Simulation summary

With PBEsol, we obtain for the band of the N-N stretch of NH2 bonded to Mo and N (mixed with the skeletal bend at Mo bonded to 10 Mo and N; one mode per cell) at the reacting site after the step N2H4 → NHNH2* + H* (N2H4 dissociates at a bond to H) on clean Mo(110) (1.1 nm² cell) (remark: not checked against measurements; the product may have lower forms) an infrared intensity (per cell, field normal to the surface) of 6.5 km/mol.

With PBEsol on HSE06 geometries, we obtain for the Sc–Y complex (Sc_Hf–Y_Zr) in HZO (space group Pc) (polar orthorhombic phase, Hf and Zr in alternate (001) planes, charge -1, spin 1/2, about C1 symmetry, nucleus: Y with 8 O at 2.15 to 3.07 Å, part of the defect, 2.37 Å from the atom with the most spin) (remark: this charge is never the stable one; the isotropic part lacks core polarization) an isotropic ⁸⁹Y hyperfine coupling a of 1.24 MHz and an axial ⁸⁹Y hyperfine coupling b (A∥ = a + 2b) of -0.57 MHz.

Calculations on the Al–N complex (Al_Si–N_O) in quartz (silica) (space group P3221) (in its lowest form at each charge) with HSE06 (remark: the supercell may bias an open shell's anisotropy; depends on the cell's size; not checked against measurements) yield a lowest principal value of the elastic dipole (positive if it expands the crystal) (charge +1, Fermi level at the valence band top) of -23.5 eV, a middle principal value of the elastic dipole (positive if it expands the crystal) (charge +1, Fermi level at the valence band top) of 5.9 eV and a highest principal value of the elastic dipole (positive if it expands the crystal) (charge +1, Fermi level at the valence band top) of 10.0 eV.

With HSE06, we obtain for Ca on Hf's site next to S on O's site in monoclinic HfO2 (space group P21/c) (in its lowest form at each charge) (remark: not checked against measurements) a change in formation energy at a hydrostatic volume change of -1.5% (charge 0) of 326 meV, a change in formation energy at a hydrostatic volume change of +1.5% (charge 0) of -302 meV, a change in formation energy at -2% biaxial strain in the (001) plane (charge 0) of 647 meV, a change in formation energy at +2% biaxial strain in the (001) plane (charge 0) of -677 meV, a change in formation energy at -1% strain under uniaxial stress along [100] (charge 0) of 214 meV and a change in formation energy at +1% strain under uniaxial stress along [100] (charge 0) of -209 meV.

Calculations on an O atom (bonded to 4 Ga; to 3 Ga without the defect; 3.75 Å from the defect) at an O vacancy (charge +2; the missing O was bonded to 3 Ga; nearest metals Ga at 2.2 Å, Ga at 2.5 Å, Ga at 2.5 Å, Ga at 3.0 Å and Ga at 3.6 Å) in amorphous-phase Ga2O3 with r2SCAN (remark: such values missed their lab check; a learned potential made the glass) yield a quadrupole coupling C_Q of ¹⁷O of 3.16 MHz and a field-gradient asymmetry η of 0.58.

With r2SCAN+rVV10//rev-vdW-DF2, we obtain for the reaction SiH2Cl2* → SiH2Cl* + Cl* on Ni-terminated δ-Ni2Si(100) (axes b < a < c) precovered with 2.9 PF3 per nm² (1.05 nm² cell) (remark: the same calculation in rev-vdW-DF2 missed its lab check on clean surfaces' barriers; the layer rearranges into a higher form than its reference, and a lower one may exist; it may split as it lands; the barrier may be too low, as DFT didn't follow the whole path) an activation barrier from the adsorbed reactant of 0.58 eV.

Calculations on the band of the symmetric Ru-C stretch of CH3 bonded to three Ru (one mode per cell) at the reacting site after the step NMe2* → NMe* + CH3* (earlier: NMe2 is adsorbed alone) on clean Ru(0001) (1.0 nm² cell) with PBEsol (remark: the product may have lower forms) yield a mean length of the stretching bonds of 2.240 Å.

With r2SCAN, we obtain for Mo substituting for Ru at the Σ3 (111)[1-10] symmetric tilt grain boundary in CsCl-type RuAl (1.62 solute atoms per nm²) a shortest Mo-Ru distance of 2.36 Å, a shortest Mo-Al distance of 2.61 Å, a Bader charge of the Mo solute of 0.06 e and an expansion normal to the boundary, relative to the clean one of 0.03 Å.

Calculations on Mo(C6H6)2 on the Si-terminated (110) surface of Mo5Si3 with rev-vdW-DF2 yield a longest Mo-C bond length within the adsorbate of 2.29 Å and a C-C bond length within the adsorbate of 1.42 Å.

Calculations on HCl-loaded (4.1 per nm²) GaN(10-10) with one NH2 bound to each top Ga and one H bound to each top N (0.99 nm² cell) with r2SCAN+rVV10 yield a mean Bader charge (added H bonded to 1 N) of 0.47 e and a mean H-N bond length (added H bonded to 1 N) of 1.042 Å.

With ωB97M-V//r2SCAN+rVV10, we obtain for the reaction Co(CH3CN)* + CH3CN(g) → Co(CH3CN)2* at the added Co atom (originally bonded to 4 Cl) on CoCl2(10-14) carrying one additional CoCl2 formula unit (1.49 nm² cell) (remark: not checked against measurements) a reaction energy of the ligand's uptake of -0.87 eV.

Calculations on a bilayer of α-In2Se3-type Al2Te3 (fourfold side down) on α-In2Se3-type Al2Te3 (fourfold side up) with its upper layer shifted 5/6 of the cell's long diagonal from AcBbA AcCbA stacking (sites lettered from the bottom, anions in capitals, AcBbA BaAcB is at 1/3) with r2SCAN+rVV10 (remark: not checked against measurements) yield an energy relative to AcBbA BaAcB stacking of 45.96 meV per unit cell and an interlayer spacing between the facing atomic planes of 3.942 Å.

With PBEsol on HSE06 geometries, we obtain for Si on Ga's site next to a vacancy of Ga in zinc-blende GaP (space group F-43m) (charge +1, spin 3/2, about Cs symmetry, nucleus: P with 4 Ga at 2.36 to 2.37 Å, 3.79 Å from the atom with the most spin, mean of 2 alike) (remark: the ground state is unsure; not a gapped ground state in this method; the isotropic part lacks core polarization; in a test radical the isotropic part was over 25% off the all-electron value) an isotropic ³¹P hyperfine coupling a of 10.6 MHz and an axial ³¹P hyperfine coupling b (A∥ = a + 2b) of 6.58 MHz.

With r2SCAN, we obtain for V_C near the interface of SiO2 on the 4H polytype of SiC, (1-100) face (2.0 Å into the 4H-SiC from interface 1, at a site bonded to 4 Si) (remark: one site in one model; the defect moves or rebonds away from this site; includes a wider rearrangement of the stack; the same calculation in HSE06 missed its lab check) an effective correlation energy U (charge +1) of 0.61 eV.

Calculations on the gas-phase dissociative electron attachment e⁻ + Si(SiMe3)F3 → SiF3 + SiMe3⁻ with CCSD(T)//ωB97X-D3(BJ) (remark: not checked against measurements) yield a thermochemical threshold energy at 0 K of 2.85 eV.

Calculations on a parallel bilayer of MgI2 midway between AbC AbC and AbC BcA stacking (sites lettered from the bottom, anions in capitals) with HSE06-D3(BJ) on r2SCAN+rVV10 geometries (remark: not checked against measurements; sensitive to the layer spacing, which this method didn't relax) yield an energy relative to AbC AbC stacking of 22.51 meV per unit cell.